Simulation summary

HfO2 [No. 29], Si_Hf-O_i complex
functional: HSE06 hybrid DFT
metastable transition level above valence band (0/-1): 2.89 eV
metastable transition level below conduction band (0/-1): 3.20 eV
metastable transition level above valence band (-1/-2): 1.77 eV
metastable transition level below conduction band (-1/-2): 4.31 eV
metastable transition level above valence band (-2/-3): 5.66 eV
metastable transition level below conduction band (-2/-3): 0.42 eV